Computed values

At the rev-vdW-DF2 level, H in place of one Pt atom 1.0 Å below the Si-terminated PtSi(011) surface (axes b < a < c, H sits at the side of the vacancy, whose formation is included) (remark: this method missed its lab check on pure metals; metastable, as the impurity lies lower away from the site) shows a substitutional energy of H in place of Pt (H from ½ H2 gas, Pt to bulk Pt) of 1.80 eV and a segregation energy E_seg with respect to the same type of site at a depth of 4.0 Å (negative if this site is favoured) of -0.39 eV.
At the PBEsol on r2SCAN geometries level, Na on Ti's site in amorphous Ti47N33O20 (mean over sites) (remark: not checked against measurements; a learned potential made the glass) shows a substitution energy relative to bulk Na and bulk Ti of 2.87 eV.
At the RPBE on rescaled rev-vdW-DF2 geometries level, zirconium substituting for a single nickel atom 3.8 Å beneath the nickel-terminated (100) surface of delta-Ni2Si (b < a < c setting) (remark: the same calculation in rev-vdW-DF2 missed its lab check on pure metals; the clean slab may be magnetic; a whole plane shifted sideways, so it may depend on the slab's size) shows an E_f(Zr_Ni) vs. solid Zr and FM bulk Ni of 1.01 eV.
According to BEEF-vdW on rescaled rev-vdW-DF2 geometries, Al(111) with one Al atom 4.7 Å below the surface replaced by Zr (remark: the same calculation in rev-vdW-DF2 missed its lab check on pure metals) has a Zr_Al defect formation energy with chemical potentials from solid Zr and solid Al of -1.32 eV.
According to PBEsol on r2SCAN geometries, Zn on Zr's site in amorphous Zr41Si11N48 (mean over sites) (remark: not checked against measurements; a learned potential made the glass) has a substitution energy relative to bulk Zn and bulk Zr of 3.33 eV.
According to RPBE on rescaled rev-vdW-DF2 geometries, one gallium atom incorporated on the silicon sublattice of TiSi at 5.0 Å below the Si/Ti-terminated (210) face (axes b < c < a) (remark: the same calculation in rev-vdW-DF2 missed its lab check on pure metals) has an E_subst for Ga replacing Si, with μ(Ga) = E(GaH3, gas) − (3/2)E(H2, gas) and μ(Si) = E(solid Si) per atom of -0.51 eV.
At the RPBE on r2SCAN geometries level, Y substituting for Ni in amorphous Ni50Zr50 (arithmetic mean over sites) (remark: not checked against measurements; a learned potential made the glass; only 2 sites gave a value) shows a substitution energy relative to bulk Y and bulk Ni of 2.31 eV.
At the RPBE on rescaled rev-vdW-DF2 geometries level, Sc in place of one Mo atom 1.2 Å below the Si-terminated hexagonal MoSi2(10-11) surface (remark: the same calculation in rev-vdW-DF2 missed its lab check on pure metals) shows a Sc_Mo defect formation energy with chemical potentials from solid Sc and solid Mo of -0.23 eV and a segregation energy E_seg with respect to the same type of site at a depth of 4.6 Å (negative if this site is favoured) of -0.87 eV.
At the RPBE on rescaled rev-vdW-DF2 geometries level, one zinc atom incorporated on the nickel sublattice of NiAl at 1.4 Å below the aluminum-terminated (100) face (remark: the same calculation in rev-vdW-DF2 missed its lab check on pure metals; the clean slab may be magnetic) shows an E_f(Zn_Ni) vs. solid Zn and FM bulk Ni of 1.51 eV.
According to BEEF-vdW on rescaled rev-vdW-DF2 geometries, Zn_Ta in ε-TaN(10-11) (N termination, site depth 3.3 Å) (remark: the same calculation in rev-vdW-DF2 missed its lab check on pure metals) has a Zn_Ta defect formation energy with chemical potentials from solid Zn and solid Ta of 3.36 eV.
According to rev-vdW-DF2, Sc in place of one Al atom in the top plane of the Al-terminated θ-CuAl2(001) surface (remark: this method missed its lab check on pure metals; run without spin, though it may be magnetic) has a Sc_Al defect formation energy with chemical potentials from solid Sc and solid Al of -0.67 eV and a segregation energy E_seg with respect to the same type of site at a depth of 4.7 Å (negative if this site is favoured) of 0.12 eV.
At the BEEF-vdW on rescaled rev-vdW-DF2 geometries level, one Zn atom filling a single Ru vacancy 2.1 Å beneath the Al/Ru-terminated (110) facet of RuAl (remark: the same calculation in rev-vdW-DF2 missed its lab check on pure metals) shows a Zn_Ru defect formation energy with chemical potentials from solid Zn and solid Ru of 0.36 eV and a segregation energy E_seg with respect to the same type of site at a depth of 4.2 Å (negative if this site is favoured) of -0.25 eV.
According to DFT-r2SCAN, Au substituting for Ni in amorphous Ni60Nb40 (arithmetic mean over sites) (remark: not checked against measurements; a learned potential made the glass; only 2 sites gave a value) has a substitution energy relative to bulk Au and bulk Ni of 0.67 eV.
According to RPBE on rescaled rev-vdW-DF2 geometries, Nb in place of one Rh atom 1.8 Å below the Rh(100) surface (remark: the same calculation in rev-vdW-DF2 missed its lab check on pure metals) has a Nb_Rh defect formation energy with chemical potentials from solid Nb and solid Rh of -2.16 eV and a segregation energy E_seg with respect to the same type of site at a depth of 3.7 Å (negative if this site is favoured) of -0.51 eV.
At the RPBE on rescaled rev-vdW-DF2 geometries level, substitutional Ni replacing one Si atom in the outermost plane of the Si-terminated C49-TiSi2(021) surface (a < c < b axis convention, Ni leaves the site on relaxation) (remark: the same calculation in rev-vdW-DF2 missed its lab check on pure metals; the real surface would probably be partly covered by its own adatoms) shows a formation energy of substitutional Ni with respect to elemental solid Si and ferromagnetic bulk Ni of 0.41 eV.
According to BEEF-vdW on rescaled rev-vdW-DF2 geometries, H in place of one Mo atom 1.4 Å below the Mo(100) surface (H sits at the side of the vacancy, whose formation is included) (remark: the same calculation in rev-vdW-DF2 missed its lab check on pure metals; metastable, as a structure with a displaced host atom lies over 1 eV lower) has a substitutional energy of H in place of Mo (H from ½ H2 gas, Mo to bulk Mo) of 1.50 eV and a segregation energy E_seg with respect to the same type of site at a depth of 4.6 Å (negative if this site is favoured) of -1.62 eV.
According to rev-vdW-DF2, Mo in place of one Co atom 1.9 Å below the Co/Si-terminated CoSi2(110) surface (Mo relaxes off the site) (remark: this method missed its lab check on pure metals; metastable, as the impurity lies lower away from the site) has an E_f(Mo_Co) vs. solid Mo and FM bulk Co of 1.82 eV.
According to DFT-r2SCAN, Zr substituting for Ni in amorphous Ni55W45 (arithmetic mean over sites) (remark: not checked against measurements; a learned potential made the glass) has a substitution energy relative to bulk Zr and bulk Ni of 0.52 eV.
According to RPBE on rescaled rev-vdW-DF2 geometries, copper replacing one silicon atom in the outermost layer of the (0001) surface of Ti5Si3 terminated by silicon and titanium (remark: the same calculation in rev-vdW-DF2 missed its lab check on pure metals) has a Cu_Si defect formation energy with chemical potentials from solid Cu and solid Si of 1.88 eV and a segregation energy E_seg with respect to the same type of site at a depth of 5.1 Å (negative if this site is favoured) of -0.18 eV.
According to RPBE on r2SCAN geometries, B substituting for Ru in amorphous Ru46W28N26 (arithmetic mean over sites) (remark: not checked against measurements; a learned potential made the glass; only 2 sites gave a value) has a substitution energy relative to bulk B and bulk Ru of -0.13 eV.
According to RPBE on rescaled rev-vdW-DF2 geometries, Rh substituting for one Ru atom in the first layer of the Ru(10-11) surface (remark: the same calculation in rev-vdW-DF2 missed its lab check on pure metals) has a Rh_Ru defect formation energy with chemical potentials from solid Rh and solid Ru of -0.44 eV and a segregation energy E_seg with respect to the same type of site at a depth of 4.4 Å (negative if this site is favoured) of -0.42 eV.
At the r2SCAN+rVV10 on rescaled rev-vdW-DF2 geometries level, one Pd-for-Al substitution 5.3 Å deep in Al3Ta(110) with Al termination (remark: the same calculation in rev-vdW-DF2 missed its lab check on pure metals) shows a Pd_Al defect formation energy with chemical potentials from solid Pd and solid Al of -0.13 eV.
According to RPBE on rescaled rev-vdW-DF2 geometries, W(100) with one W atom 1.5 Å below the surface replaced by Sc (remark: the same calculation in rev-vdW-DF2 missed its lab check on pure metals) has a Sc_W defect formation energy with chemical potentials from solid Sc and solid W of 0.64 eV and a segregation energy E_seg with respect to the same type of site at a depth of 4.6 Å (negative if this site is favoured) of -0.13 eV.
According to DFT-r2SCAN, Ge substituting for Ir in amorphous Ir45Ta55 (arithmetic mean over sites) (remark: not checked against measurements; a learned potential made the glass; only 2 sites gave a value) has a substitution energy relative to bulk Ge and bulk Ir of 0.85 eV.